Simulation summary

| crystal | space group | theory | colour CIELAB (L*) | colour CIELAB (a*) | colour CIELAB (b*) | colour CIELAB (C*) |
|---|---|---|---|---|---|---|
| Y2CuSi3 | P6/mmm | r²SCAN | 79 | -3 | 12 | 12 |
| Li3Pd4Sb | I4/mmm, #139 | r²SCAN | 79 | 1 | 4 | 4 |
| Ca2Au2InAl3 | Cm, #8 | r²SCAN | 78 | 2 | -4 | 5 |
| TiCrSi | P-62m | r²SCAN | 77 | 1 | -4 | 4 |
| BaIrSi2 | R-3m | r²SCAN | 70 | -1 | 16 | 16 |
| Ni2Ru2Rh | C2/m, #12 | r²SCAN | 90 | 0.00 | 2 | 2 |
| CaRh2Zn4 | P4_2/mnm, #136 | r²SCAN | 81 | -1 | 5 | 5 |
| Ba2PdAu | P4/mmm | r²SCAN | 73 | 2 | -7 | 7 |
| ScPd4Sn | C2/m, #12 | r²SCAN | 73 | 4 | -1 | 4 |
| Zr6C4As | Cmcm | r²SCAN | 72 | 0.00 | 0.00 | 1 |
| BaAg5In7 | Imm2 | r²SCAN | 89 | 0.00 | 2 | 2 |
| Sc4Bi2AsSe | P2/m | r²SCAN | 70 | -2 | -3 | 4 |